formula  system  functional  remark  result
O vacancy with 2 neighboring O replaced by 2 N, near the a-SiO2/a-InGaZnO4 interface  1.6 Å into the amorphous SiO2 from interface 1  DFT-HSE06  one site in one model; shallow levels aren't counted; includes a wider rearrangement of the stack; a more oxidized form may be more stable  stable charge with the Fermi level at the VBM of amorphous InGaZnO4 6 e; stable charge with the Fermi level at the CBM of amorphous InGaZnO4 0.00 e
H-terminated Si(100)-(2×1) with one H per dimer atom  reaction Si-H* + Ti(NMe2)4 → Si-NMe2* + TiH(NMe2)3 (ligand's swap with surface hydrogen), 1.18 nm² cell  transition-state theory on rev-vdW-DF2//r²SCAN+rVV10  not checked against measurements; the products lie above the transition state  log10 of the rate constant of crossing the barrier in s⁻¹ (from the adsorbed state, 100 °C) 0.0; log10 of the rate constant of crossing the barrier in s⁻¹ (from the adsorbed state, 200 °C) 2.6; log10 of the rate constant of crossing the barrier in s⁻¹ (from the adsorbed state, 300 °C) 4.3; log10 of the rate constant of crossing the barrier in s⁻¹ (from the adsorbed state, 400 °C) 5.5
monoclinic HfO2  (Sn_Hf + La_Hf) complex, charge 0, spin 1/2, about C1 symmetry, nucleus: O with 1 O at 2.14 Å and 3 Hf at 2.16 to 2.18 Å, with the most spin  DFT-HSE06  -  net p spin on the atom (in its PAW sphere) 0.498 electrons
a-SiO2 (4.1 OH/nm²)  band of the twist of CH2 bonded to two C (one mode per cell) at the reacting site after the step O-H* + O-Si(nPr)Cl2* → (O)2Si(nPr)Cl* + HCl (earlier: Si(nPr)Cl3 binds at O-H and loses Cl as HCl), 1.5 nm² cell  r²SCAN+rVV10  such values missed their lab check in r2SCAN+rVV10; one small patch, and a learned potential made the glass; the product may have lower forms  harmonic wavenumber 1344 cm-1; harmonic wavenumber with D in place of H 982 cm-1